DFT results

Crystal, Symmetry, Method, Remark, Result
RbPbNbO4, "P2_1/m, No. 11", r2SCAN, -, me* (DOS) 3.3 m0; effective density of states for electrons at room temperature 1.5e+20 per cm³; splitting between the lowest and second-lowest conduction bands 0.38 eV; effective mass (holes) 3.4 m0; density-of-states mass md* for holes 4.5 m0; NV (300 K) 2.4e+20 per cm³
WFeB3, Cmcm, r2SCAN, -, heat of formation -0.19 eV per atom
BaSrCu2Sb2, "P-3m1, No. 164", r2SCAN+rVV10, -, average QTAIM charge of Ba 1.29 e; average QTAIM charge of Sr 1.42 e; average QTAIM charge of Cu -0.24 e; average QTAIM charge of Sb -1.11 e
TiRh5Zn2, "I4/mmm, No. 139", r2SCAN, -, Fermi-level density of states 0.47 per eV per atom
NaHoCl4, P2/c, HSE06, 4f levels left out, calculated Eg (direct) 6.29 eV
AsOCl, "C2, No. 5", r2SCAN + SOC, -, energy separation of the spin-split valence bands 0.00 meV; spin-splitting energy ΔE (CB) 50 meV
InGa4S7, "Pmn2_1, No. 31", r2SCAN+rVV10, -, "rate of change of the band gap with pressure -31.9 meV/GPa; calculated volume deformation potential of the band gap aV 0.88 eV; calculated V(∂Eg^dir/∂V) 0.56 eV; relative change in magnetic moment per unit volumetric strain, (dM/M)/(dV/V) 0.23; bulk modulus 27.6 GPa"
Sc2Mo2C3, "C2/m, No. 12", r2SCAN, -, orbital-resolved DOS at EF for Sc 3d (eV⁻¹ per Sc atom) 0.27; orbital-resolved DOS at EF for Mo 4d (eV⁻¹ per Mo atom) 0.43; orbital-resolved DOS at EF for C 2p (eV⁻¹ per C atom) 0.12
Nb2FeIr5, "Amm2, No. 38", r2SCAN, -, ωp 3.31 eV; root-mean-square Fermi velocity 3.23 ×10⁵ m/s; electrical resistivity times electron MFP 16.5 ×10⁻¹⁶ Ω m²; minimum plasma energy ħω_p 2.82 eV; largest principal plasma frequency 3.62 eV; product of resistivity and electron mean free path along the most favourable axis 13.7 ×10⁻¹⁶ Ω m²
RbInMo2O8, "P-3m1, No. 164", r2SCAN + SOC, -, energy separation of the spin-split valence bands 0.00 meV; spin-splitting coefficient αVB 0.00 eV Å; spin-splitting energy ΔE (CB) 0.00 meV; spin-splitting coefficient α for conduction electrons 0.00 eV Å
Y4B3C4, "P-1, No. 2", r2SCAN, -, Fermi-level density of states 0.17 per eV per atom
MgMnSe2, "R-3m, No. 166", r2SCAN + SOC, -, MCA constant 0.024 MJ/m³; magnetic anisotropy ΔE 0.012 meV per magnetic atom
NbFe, Pm-3m, r2SCAN, -, reflectance at 450 nm 53 %; reflectance at 550 nm 52 %; reflectance at 633 nm 52 %; reflectance at 650 nm 54 %
Cs3NaNp3S8, "R-3m, No. 166", r2SCAN+rVV10, -, electron occupation of the 5p subshell per cesium atom 6.0; Cs 5p-band center vs. VBM (occupied states) -8.44 eV; electron occupation of the 6d subshell per neptunium atom 2.3; electron occupation of the 5f subshell per neptunium atom 3.9; Np 5f-band center vs. VBM (occupied states) -0.74 eV; electron occupation of the 3p subshell per sulfur atom 4.7
SrCa3Pb2, "Pmc2_1, No. 26", r2SCAN, -, nearest-neighbour Ca–Pb distance 3.15 angstrom; nearest-neighbour Sr–Pb distance 3.45 angstrom
AsTeSe, C2/m, r2SCAN+rVV10, -, ⟨V_Bader⟩(As) 21.2 Å3; ⟨V_Bader⟩(Te) 34.9 Å3; ⟨V_Bader⟩(Se) 28.6 Å3
VCo2Pt3, "Cmmm, No. 65", r2SCAN, -, average QTAIM charge of V 1.31 e; average QTAIM charge of Co 0.49 e; average QTAIM charge of Pt -0.76 e
Ca2BiHfO6, "R3, No. 146", r2SCAN, -, ⟨V_Bader⟩(Ca) 12.1 Å3; ⟨V_Bader⟩(Bi) 15.8 Å3; ⟨V_Bader⟩(Hf) 10.2 Å3; ⟨V_Bader⟩(O) 14.9 Å3
K2TlTeS, "P2_1/m, No. 11", r2SCAN+rVV10, -, nearest-neighbour Tl–S distance 2.57 angstrom; nearest-neighbour Tl–Te distance 3.01 angstrom; nearest-neighbour K–S distance 3.07 angstrom
Ni3Te2, "R32, No. 155", r2SCAN, -, average QTAIM charge of Ni 0.04 e; average QTAIM charge of Te -0.07 e
Ac2OsO6, P21/c, r2SCAN, -, electron effective mass 10.00 m0
Rb2YInI6, R3, r2SCAN+rVV10, -, volume 45.9 A^3/atom
CaCu2F12, P-4m2, r2SCAN+rVV10, -, me* (DOS) 1.1 m0; effective density of states for electrons at room temperature 3e+19 per cm³; splitting between the lowest and second-lowest conduction bands 0.00 eV; effective mass (holes) 4.4 m0; density-of-states mass md* for holes 13 m0; NV (300 K) 1.1e+21 per cm³
La11Ni4In9, Cmmm, r2SCAN, -, heat of formation -0.58 eV per atom
CaRhO3, "P2_1/m, No. 11", r2SCAN, -, average QTAIM charge of Ca 1.59 e; average QTAIM charge of Rh 1.57 e; average QTAIM charge of O -1.05 e
Ba2MgZn3Si4, "P-4m2, No. 115", r2SCAN, -, Ba-site Vzz 4.99 ×10²¹ V/m²; asymmetry parameter η of the Ba EFG tensor 0.24; magnitude of CQ(Ba) 28.5 MHz; highest Ba NQR frequency 14.4 MHz; Mg-site Vzz -0.77 ×10²¹ V/m²; asymmetry parameter η of the Mg EFG tensor 0.00
V2Ru3Zn, "P4/mmm, No. 123", r2SCAN, -, volume 13.4 A^3/atom
Ruddlesden-Popper Sr2ZrO4, I4/mmm, HSE06, -, calculated bandgap 4.73 eV
CeFe2GeO6, C2/m, r2SCAN+U, -, heat of formation -2.12 eV per atom
C12H21NO3S, "P2_1, No. 4", r2SCAN+rVV10, -, electron effective mass at 11° from [101] 6.2 m0; electron effective mass me* along the b direction 6.9 m0; electron effective mass at 27° from [10−1] 19 m0
Sc5Ni2Ru, I4/mcm, r2SCAN, -, ωp 1.94 eV; root-mean-square Fermi velocity 1.80 ×10⁵ m/s; electrical resistivity times electron MFP 26.9 ×10⁻¹⁶ Ω m²; minimum plasma energy ħω_p 1.77 eV; largest principal plasma frequency 2.02 eV; product of resistivity and electron mean free path along the most favourable axis 25.9 ×10⁻¹⁶ Ω m²
Cd2SiAs4, "Pnma, No. 62", r2SCAN + SOC, -, energy separation of the spin-split valence bands 0.00 meV; spin-splitting coefficient αVB 0.00 eV Å; spin-splitting energy ΔE (CB) 0.00 meV; spin-splitting coefficient α for conduction electrons 0.00 eV Å